Computed values

[GGA-PBEsol] CdCo2F6 (P-31m): ΔHf = -1.79 eV per atom
[LDA] cubic TiRhCoZn (#216) (remark: doubtful: it includes the strain energy of another functional's geometry): ΔHf = -0.57 eV per atom
[vdW-DF-C09] W2SnS5Te (Cm), sheet, 1 layer (remark: doubtful: it includes the strain energy of another functional's geometry): ΔHf = -0.48 eV per atom
[PET-OMat-S (machine-learned potential)] trigonal CoCu2Al3 (#156): ΔHf = -0.14 eV per atom
[WC] Sn3P2Se6 (P-3): ΔHf = -0.20 eV per atom
[rVV10] monoclinic Sb2SSeI2 (#6): ΔHf = -0.51 eV per atom
[LDA] triclinic SrCaPdNiAs4 (#1) (remark: doubtful: it includes the strain energy of another functional's geometry): ΔHf = -0.76 eV per atom
[r²SCAN] tetragonal ScNbCo2 (#123) (remark: doubtful: it includes the strain energy of another functional's geometry): ΔHf = -0.24 eV per atom
[GGA-PBEsol] tetragonal CoPtNi2 (#119): ΔHf = -0.06 eV per atom
[r²SCAN] tetragonal HfZr3CN3 (#99): ΔHf = -1.75 eV per atom
[PET-OMat-S (machine-learned potential)] Cs2NiCl5 (I4mm): ΔHf = -1.48 eV per atom
[HSE] monoclinic Sc3In2Te6 (#12) (remark: doubtful: it includes the strain energy of another functional's geometry): ΔHf = -1.08 eV per atom
[LAK] trigonal Ti8Ga4CN3 (#164) (remark: doubtful: it includes the strain energy of another functional's geometry): ΔHf = -1.12 eV per atom
[GGA-PBEsol] monoclinic Cs4CrSe3S (#8): ΔHf = -0.96 eV per atom
[r²SCAN+rVV10] orthorhombic Fe6Ga4Si3Ge5 (#38) (remark: doubtful: it includes the strain energy of another functional's geometry): ΔHf = 0.01 eV per atom
[GGA-PBEsol] trigonal Sr2Ag2PBi (#156): ΔHf = -0.64 eV per atom